## Mg2Ni3Rh (space group R-3m)
DFT (r2SCAN) results
principal EFG component Vzz at the Mg site: 0.59 ×10²¹ V/m²
EFG asymmetry parameter η at the Mg site: 0.00
magnitude of the Mg quadrupole coupling constant: 2.84 MHz
highest Mg NQR frequency: 0.852 MHz
principal EFG component Vzz at the Ni site: -1.09 ×10²¹ V/m²
EFG asymmetry parameter η at the Ni site: 0.99

## MgPt4Ga2Al (space group R-3m)
DFT (r2SCAN) results
ε″ (interband, 0.5 eV): 46
ε″ (interband, 0.75 eV): 65
ε″ (interband, 1 eV): 42
ε″ (interband, 1.25 eV): 25
ε″ (interband, 1.5 eV): 12
ε″ (interband, 2 eV): 10

## Ce2Ni21B6 (space group Fm-3m)
DFT (r2SCAN) results
volume-normalised absorption cross-section of a small spherical particle in water over 400–700 nm: 15 μm²/μm³
volume-normalised absorption cross-section of a small spherical particle in water over 700–1350 nm: 4.2 μm²/μm³

## CoU2S5 (space group C2/c)
hybrid DFT (HSE06) results
computed direct band gap: 0.98 eV